Simulation summary

r2SCAN+rVV10//rev-vdW-DF2 gives Rh(cyclo[CCHCHCHCH]) adsorbed on Al/Rh-terminated RhAl(110) precovered with 3.0 Cl per nm² (slab cell with a surface area of 1.01 nm²) (remark: the same calculation in rev-vdW-DF2 missed its lab check on clean surfaces; it binds differently on the clean surface) a shift in adsorption energy vs. the clean surface (positive if weaker) of -0.24 eV.
r2SCAN predicts that interstitial H at the As core of the Frank partial of vacancy type in GaAs in F-43m (Burgers vector 1/3⟨111⟩, line along ⟨110⟩, fault plane (111), lowest core structure found, one defect per 16.0 Å of line) has a shortest bond length of H at the dislocation core in the +1 charge state of 1.52 angstrom, a q_Löwdin(H) at the dislocation core, defect charge q = +1 of 0.02 e, a separation between the most favourable binding site and the centre of the dislocation core in charge state +1 of 1.3 angstrom and a percentage excess in Voronoi volume, in the pristine core, at its preferred site in charge state +1 of 4.7 %.
PBEsol predicts that an ordered alloy with Hf on 1 of 16 Mo sites in Mo in Im-3m (neutral Mo15Hf cell of symmetry Pm-3m, in tension along [100], other stresses relaxed) has a true tensile stress at 12.5% strain of 28.1 GPa and a true tensile stress at 15% strain of 27.5 GPa.
HISS gives a regular Ge-Ge bond near the interface of nitrided GeO2 on Ge(001) (1.1 Å into the Ge from interface 2, at a site bonded to 3 Ge + 1 N) (remark: one site in one model; one charge is only metastable; the same calculation in HSE06 missed its lab check) a defect level (+2/0) above E_V of germanium of -0.53 eV.
rev-vdW-DF2 gives gaseous Al2Ni(acac)4(OiPr)4 (from the crystal with space group Ccce, 2 formula units per primitive cell) an electric dipole moment of 0.00 D, a ⟨Al–O⟩ of 1.898 angstrom and a ⟨Ni–O⟩ of 1.942 angstrom.
r2SCAN+rVV10 predicts that the reaction Zr-O-H* + TiCl4 → Zr-O-TiCl3* + HCl (next cycle's ligand exchange; following O-H* + ZrCl4 → O-ZrCl3* + HCl and then O-ZrCl3* + H2O → O-ZrCl2(OH)* + HCl and then O-ZrCl2(OH)* + H2O → O-ZrCl(OH)2* + HCl and then O-ZrCl(OH)2* + H2O → O-Zr(OH)3* + HCl; the grafted Zr is bonded to one O and one OH of the surface) on α-cristobalite SiO₂(101) slab with 4.9 single Si–OH groups per square nanometer of surface (A_cell = 1.63 nm²) (remark: not checked against measurements; other bonds change too) has an energy of reaction ΔE_r (reactants and products both separated) of -0.29 eV, an E(adsorbed products before desorption) − E(separated reactants) of -0.59 eV and an energy required to desorb the gaseous product of 0.29 eV.
r2SCAN on HSE06 geometries gives a Fe(Ga)-Sn(Ga) pair in β-Ga₂O₃ in C2/m, No. 12 (charge +1, spin 5/2, on the Ga site with 6 O at a mean 2.00 Å and the Ga site with 6 O at a mean 2.00 Å, about C1 symmetry, nucleus: O with 3 Ga at 1.87 to 2.08 Å and 1 Fe at 2.12 Å, 2.12 Å from the atom with the most spin) (remark: in a test radical the isotropic part was over 25% off the all-electron value) an a_iso(¹⁷O) of -10.9 MHz and an anisotropic ¹⁷O hyperfine coupling constant b (A∥ = a + 2b) of -2.78 MHz.
rev-vdW-DF2//r2SCAN+rVV10 predicts that the reaction Y(CO)* + 3 F* → Y vacancy + YF3(CO)(g) at a top Y atom (originally bonded to 8 F) on YF3(010) (1.66 nm² cell) (remark: not checked against measurements) has an energy to desorb the etch product of 5.46 eV.
PW6B95-D3(BJ)//ωB97X-D3(BJ) gives the gas-phase protolysis Ni(CH2CHCH2)Cp + CH3CH2OH → Ni(CH3CH2O)Cp + CH3CHCH2 (remark: the same calculation in ωB97M-V missed its lab check on transition metals' reaction enthalpies) a ΔH_rxn at 298 K of 7.1 kJ mol⁻¹.
harmonic transition-state theory on r2SCAN+rVV10//rev-vdW-DF2 predicts that CH₃OH* → CH₂OH* + H* on acac-precovered Rh(111) (1.9 acac/nm²) (1.57 nm² cell, acac: acetylacetonate) (remark: the same calculation in rev-vdW-DF2 missed its lab check on clean surfaces' barriers; the barrier may be too high, as the path starts above the reactants' lowest state; the slab's lower magnetic state isn't used) has a decadic logarithm of the forward rate coefficient in s⁻¹ at 200 °C of 5.6, a decadic logarithm of the forward rate coefficient in s⁻¹ at 300 °C of 6.9, a decadic logarithm of the forward rate coefficient in s⁻¹ at 400 °C of 7.8 and a log10 k_b (s⁻¹ per site, unit coverages) at 300 °C of 7.8.
optB86b-vdW on r2SCAN geometries predicts that interstitial Sb in Nb2N in P-31m (remark: not checked against measurements; a lower, disordered structure isn't counted; it pushes an atom of N off its site) has a solution energy of Sb relative to bulk Sb of 7.94 eV.
r2SCAN with a full core hole gives an O atom (neighbours Zn at 1.87 Å (which has 4 O), Zn at 1.88 Å (4 O), Zn at 1.93 Å (4 O); 2.94 Å from the defect) at an O vacancy (charge 0; the missing O was bonded to 2 In and 1 Zn; nearest metals In at 2.0 Å, In at 2.1 Å, Zn at 2.6 Å, Zn at 2.8 Å and Zn at 3.4 Å) in amorphous In-Zn oxide (In:Zn = 1:3) (1 eV broadening, energy scale calibrated to ZnO's measured peak) (remark: not checked against measurements; a learned potential made the glass; it may ionize in a larger cell) an O K-edge σ_abs at peak 1 of 3 of 1.05 Mb, a σ_abs at O K-edge peak 2 of 3 of 0.58 Mb and a σ_abs at the 3rd of 3 O K-edge peaks of 0.50 Mb.
rev-vdW-DF2 gives the reaction cyclo[C(CH3)CH(O)CHCHCH]* → (MeCp)* + O* on Ir(100) (remark: not checked against measurements) a ΔE of reaction with adsorbates at infinite separation of -0.75 eV.
PBE0-D3(BJ)//ωB97X-D3(BJ) gives the reaction CoCl₂(thf)(g) + e⁻ → CoCl(thf)(g) + Cl⁻(g) (thf: tetrahydrofuran) (remark: not checked against measurements) a reaction threshold energy from thermochemistry at 0 K of 0.37 eV.
optB88-vdW//rev-vdW-DF2 predicts that the reaction CH3OH* → CH3* + OH* on Ru(0001) precovered with 1.9 (MeCp) per nm² (slab cell with a surface area of 1.59 nm²) (remark: the same calculation in rev-vdW-DF2 missed its lab check on clean surfaces' barriers; the clean surface's cell may differ in width) has a ΔE_TS relative to the clean surface (gas-phase reference for both) of -0.11 eV.
r2SCAN+rVV10 predicts that Mnᵢ in CdI2-type HfS₂ has a r_min(Mn–S), charge state q = +2 of 2.53 angstrom and a r_min(Mn–S), charge state q = +1 of 2.54 angstrom.
ωB97X-D3(BJ) gives gaseous Si(OMe)3(Me-amd)⁺ (doublet, cation of: (N,N'-dimethylacetamidinato)trimethoxysilane) a ZPVE of 7.128 eV.
optB88-vdW//rev-vdW-DF2 predicts that the reaction Si2H6* → 2 SiH3* on Si-terminated tetragonal WSi2(112) precovered with 14.5 Si per nm² (slab cell with a surface area of 1.24 nm²) (remark: the same calculation in rev-vdW-DF2 missed its lab check on clean surfaces' barriers; the surface itself rearranges; the layer rearranges into a lower form than its reference; an adsorbed state may be short-lived; the search may have missed a lower arrangement of the layer) has a forward barrier E_a,fwd, referenced to the adsorbed reactant of 1.18 eV.
optB86b-vdW on r2SCAN geometries predicts that Ca diffusion via vacancies in hexagonal TaSi₂ in P6₂22, No. 180 (substitutional on the Si site, paired with V_Si) (remark: not checked against measurements; activation energies built on it missed their lab check) has a migration energy along [001] of 1.94 eV, an upper bound on the migration barrier for three-dimensional diffusion of 2.16 eV and a highest saddle-point energy for solute jumps, relative to the most stable solute–vacancy pair of 1.77 eV.
r2SCAN with semicore states gives an O atom (bonded to 1 Ga and 3 Zn at 1.92 to 2.16 Å) in non-crystalline Ga-Zn oxide of metal composition Ga:Zn = 2:1 (undefected host, quenched structure no. 4) (remark: such values missed their lab check; a learned potential made the glass; the sign means little, as η is near 1) a C_Q(¹⁷O) of -1.49 MHz.
LAK on r2SCAN geometries gives an O atom (neighbours In at 2.17 Å (which has 6 O), In at 2.19 Å (6 O), In at 2.35 Å (6 O), In at 2.40 Å (5 O); 3.86 Å from the defect) at an O vacancy (charge 0; the missing O was bonded to 4 In; nearest metals In at 1.8 Å, In at 2.0 Å, In at 2.4 Å, In at 2.7 Å and In at 3.6 Å) in In-Ga-Zn oxide (amorphous, 4:1:1 metal atomic ratio) (remark: such values missed their lab check; a learned potential made the glass; it may ionize in a larger cell) a C_Q(¹⁷O) of 2.09 MHz and an EFG asymmetry parameter η of 0.79.
PBEsol on r2SCAN geometries gives Y diffusion via vacancies in hexagonal Ti₃SiC₂ in P6₃/mmc, No. 194 (substitutional on the Si site, paired with V_Si) (remark: not checked against measurements) a solute–vacancy binding energy (positive = attractive) of -0.07 eV.
LAK on r2SCAN geometries gives a Ga atom (bonded to 5 O; 2.87 Å from the defect) at interstitial H (charge -1; as H on metal; nearest metals Zn at 1.8 Å, In at 1.9 Å, Ga at 2.9 Å, Zn at 2.9 Å and In at 3.1 Å) in In-Ga-Zn oxide (amorphous, 1:4:1 metal atomic ratio) (remark: such values missed their lab check; a learned potential made the glass; usually not the lowest form at this charge) a nuclear quadrupole coupling constant C_Q of ⁷¹Ga of 22.0 MHz.
r2SCAN on HSE06 geometries gives an Al(Si)-B(Si) pair in sinoite (Si₂N₂O) (charge 0, spin 1, about C1 symmetry, nucleus: N with 1 B at 1.66 Å and 2 Si at 1.81 to 1.82 Å, 2.64 Å from the atom with the most spin) a C_Q(¹⁴N) of 3.20 MHz and a net unpaired spin inside the atomic Voronoi polyhedron of 0.720 electrons.
r2SCAN predicts that O(P) in cubic InAl₃P₄ in P4̄3m, No. 215 (alloy with an ordered atomic arrangement) has a r_min(O–Al), charge state q = +1 of 1.85 angstrom, an off-center displacement of O (charge state +1) of 0.56 angstrom, a r_min(O–Al), charge state q = -1 of 1.76 angstrom and an off-center displacement of O (charge state -1) of 1.02 angstrom.
r2SCAN gives an O atom (bonded to 1 In, 1 Ga and 1 Zn; 3.28 Å from the defect) at interstitial H (charge -1; as H on metal; nearest metals Ga at 1.6 Å, Zn at 2.1 Å, In at 2.8 Å, Zn at 3.0 Å and Zn at 3.2 Å) in In-Ga-Zn oxide (amorphous, 1:2:1 metal atomic ratio) (remark: such values missed their lab check; a learned potential made the glass; usually not the lowest form at this charge) a C_Q(¹⁷O) of 5.28 MHz and an EFG asymmetry parameter η of 0.18.
rev-vdW-DF2 predicts that an ordered monolayer of the phosphonic acid C10H6F17O3P (R-PO(OH)2 → RPO3H* + H*, R = 1H,1H,2H,2H-perfluorodecyl, H* on a surface anion) on bare MgO(100) (3.79 molecules per nm², 2 per cell) (remark: not checked against measurements; protons moved, so the layer isn't quite the equation's product; the molecules pull a cation off the surface, and may etch it) has a SAM formation energy per molecule vs the unfunctionalized surface and gas-phase precursor (negative if exothermic) of -3.10 eV and an areal reaction energy ΔE/A (uncoated surface and gas as reference, ΔE < 0 favorable) of -11.7 eV/nm².
LAK on r2SCAN geometries gives an O atom (bonded to 2 In, 1 Ga and 1 Zn; 3.71 Å from the defect) at interstitial H (charge +1; as a hydroxyl; nearest metals Ga at 2.5 Å, Ga at 2.6 Å, Ga at 2.6 Å, Zn at 2.7 Å and In at 2.8 Å) in In-Ga-Zn oxide (amorphous, 2:3:1 metal atomic ratio) (remark: such values missed their lab check; a learned potential made the glass) a C_Q(¹⁷O) of 4.01 MHz.
r2SCAN predicts that a Si(Ga)-V(Ga) pair in hexagonal GaN (charge 0, C1 symmetry, local vibrational mode: the 2nd highest of 7, mostly of atoms other than the defect's Si) (remark: the ground state's spin is unsure; may lie within the host's longitudinal optical band) has a kinetic energy distribution (KED) fraction for the most strongly contributing of 3 N atoms located 1.80 Å from the defect Si of 0.38, a fractional contribution to the mode's kinetic energy from the 2nd largest contributor of 3 nitrogen atoms 1.80 Å from the defect's silicon of 0.15, a proportion of the vibrational mode's kinetic energy carried by an N neighbour 1.80 Å away from the Si of the defect (3rd greatest share of 3 such neighbours) of 0.11, a kinetic energy fraction of the mode localized on a N atom near the defect of 0.08 and a mode kinetic energy fraction on the defect Si of 0.08.
HSE06 predicts that wurtzite-structure GaN containing 37.5 at.% zinc and 12.5 at.% tungsten relative to total cations (0 GPa, Ga₂₄Zn₁₈W₆N₄₈ quasirandom supercell, single configuration) (remark: not checked against measurements) has a piezoelectrically stiffened longitudinal sound velocity along the c axis of 5.96 km s⁻¹.
G0W0@ωB97X-D3(BJ)//ωB97X-D3(BJ) gives gaseous AlCpH2 (name: (cyclopentadienyl)dihydridoaluminium) (remark: not checked against measurements) a binding energy of occupied level 8, counted from the highest, with levels of like energy grouped of 18.0 eV, a binding energy of occupied level 9, counted from the highest, with levels of like energy grouped of 18.5 eV, a binding energy of occupied level 10, counted from the highest, with levels of like energy grouped of 23.1 eV and a binding energy of occupied level 11, counted from the highest, with levels of like energy grouped of 27.7 eV.
CCSD(T)//ωB97X-D3(BJ) predicts that gaseous Sb(NHMe)3 (name: tris(methylamido)antimony) (remark: not checked against measurements; the ion is at best metastable) has an adiabatic electron affinity of -0.34 eV and a VDE of the anion of 0.74 eV.